Calculated properties

rutile TiO$_{2}$ with 1 Ti replaced by Mg and 1 by W in a supercell of 8 formula units, space group P1, lowest-energy configuration sampled, fully relaxed at zero pressure, a ≤ b in the parent rutile frame by r²SCAN+rVV10 (remark: not checked against measurements; the cell is polar, so this may be a frozen ferroelectric's response; undoped rutile TiO2 comes out much too soft; includes local shifts around the defects) => polarization estimated from nominal ionic charges 10.9 μC/cm2
SrTiO$_{3}$/CaHfO$_{3}$ superlattice (perovskite structure, (111) orientation), 3 and 1 cation planes in turn, stress-free, space group R3, pseudocubic axes a ≤ b ≤ c by DFT-LDA (remark: not checked against measurements; the cell is polar, so this may be a frozen ferroelectric's response; omits the quantum motion that keeps real SrTiO3 non-polar) => polarization estimated from nominal ionic charges 20.0 μC/cm2
perovskite SrTiO$_{3}$ with 4 Sr replaced by Ba in a supercell of 8 formula units, one quasi-random cell, (001) film clamped to the lattice of LaNiO3, space group P42mc, pseudocubic axes a ≤ b by r²SCAN+rVV10 (remark: not checked against measurements; functionals give different forms of the perovskite cell; for one orientation of the dopants; the cell is polar, so this may be a frozen ferroelectric's response; omits the quantum motion that keeps real SrTiO3 non-polar; includes local shifts around the defects) => polarization estimated from nominal ionic charges 42.2 μC/cm2
rutile TiO2 with 1 In for Ti and 1 P for Ti in 8 formula units, lowest arrangement found, stress-free, space group Cm, the ideal rutile cell's axes a ≤ b by DFT-LDA (remark: not checked against measurements; the cell is polar, so this may be a frozen ferroelectric's response; undoped rutile TiO2 comes out much too soft; includes local shifts around the defects) => polarization estimated from nominal ionic charges 19.1 μC/cm2
rutile TiO$_{2}$ with 1 Ti replaced by Sc and 1 by V in a supercell of 8 formula units, space group P1, lowest-energy configuration sampled, fully relaxed at zero pressure, a ≤ b in the parent rutile frame by r²SCAN+rVV10 (remark: not checked against measurements; the cell is polar, so this may be a frozen ferroelectric's response; undoped rutile TiO2 comes out much too soft; includes local shifts around the defects) => polarization estimated from nominal ionic charges 15.5 μC/cm2
rutile TiO$_{2}$, (111) film at +3% biaxial strain, space group Cc, the ideal rutile cell's axes a ≤ b by DFT (PBEsol) (remark: not checked against measurements; functionals disagree on how polar it is; the cell is polar, so this may be a frozen ferroelectric's response; undoped rutile TiO2 comes out much too soft) => polarization estimated from nominal ionic charges 15.3 μC/cm2
rutile TiO$_{2}$–HfO$_{2}$ with (100) superlattice ordering, 2 and 1 cation planes in turn, stress-free, space group Pnn2, the ideal rutile cell's axes by r²SCAN+rVV10 (remark: not checked against measurements; the rutile cell can't hold a distortion that may lower it; the cell is polar, so this may be a frozen ferroelectric's response; undoped rutile TiO2 comes out much too soft) => polarization estimated from nominal ionic charges 19.3 μC/cm2
SrTiO$_{3}$ with the perovskite structure, (110) film at -3% biaxial strain, space group Imma, pseudocubic axes a ≤ b by DFT-LDA (remark: not checked against measurements; functionals disagree on whether it's polar; omits the quantum motion that keeps real SrTiO3 non-polar) => polarization estimated from nominal ionic charges 0.0 μC/cm2
perovskite SrTiO$_{3}$ with 1 Ti replaced by Ce in a supercell of 8 formula units, stress-free, space group R3, pseudocubic axes a ≤ b ≤ c by r²SCAN+rVV10 (remark: not checked against measurements; the cell is polar, so this may be a frozen ferroelectric's response; omits the quantum motion that keeps real SrTiO3 non-polar; includes local shifts around the defects) => polarization estimated from nominal ionic charges 23.7 μC/cm2
rutile-phase TiO$_{2}$ with 1 substitutional Sn on the Ti sublattice per 8-formula-unit supercell, (101) layer lattice-matched to MoO$_{2}$ by in-plane strain, P1 symmetry, axes labeled as in ideal rutile by DFT-LDA (remark: not checked against measurements; for one orientation of the dopants; the cell is polar, so this may be a frozen ferroelectric's response; undoped rutile TiO2 comes out much too soft; includes local shifts around the defects) => polarization estimated from nominal ionic charges 4.5 μC/cm2
SrTiO$_{3}$/SrZrO$_{3}$ superlattice (perovskite structure, (110) orientation), P21 structure at zero stress, 1 + 1 cation planes per period, a ≤ b (pseudocubic) by DFT (PBEsol) (remark: not checked against measurements; the cell is polar, so this may be a frozen ferroelectric's response; omits the quantum motion that keeps real SrTiO3 non-polar) => polarization estimated from nominal ionic charges 16.2 μC/cm2
rutile-type TiO$_{2}$ with 2 substitutional Y on the Ti sublattice and 1 vacancy on the O sublattice per 8-formula-unit cell, minimum-energy arrangement among those tried, (001) film, biaxial in-plane strain = -2%, C2, ideal rutile coordinate system with a ≤ b by DFT-LDA (remark: not checked against measurements; the cell is polar, so this may be a frozen ferroelectric's response; its symmetry isn't settled; undoped rutile TiO2 comes out much too soft; includes local shifts around the defects) => polarization estimated from nominal ionic charges 10.9 μC/cm2